ωB97M-V//r2SCAN+rVV10 predicts that the reaction O-[C4H12NSi]* + Hf(NMe2)4 → O-Hf(NMe2)3* + [C4H12NSi]NMe2 (Hf(NMe2)4 = tetrakis(dimethylamido)hafnium) at a full inhibitor layer of bis(dimethylamino)dimethylsilane (bound by SiMe2(NMe2)2 + H* → SiC4H12N* + C2H7N; 2.1 per nm²) on amorphous SiO2 with 4.1 OH/nm² (simulation cell cross-section 1.45 nm²) (remark: not checked against measurements; one patch of a glass that a learned potential made; the slab has a lower form) has an apparent activation energy relative to the separated reactants of 0.86 eV, an activation energy from the adsorbed state of 1.71 eV, a ΔE_rxn (separated reactants → adsorbed products) of -0.48 eV and an overall energy change of reaction from isolated reactants to isolated products of -0.46 eV.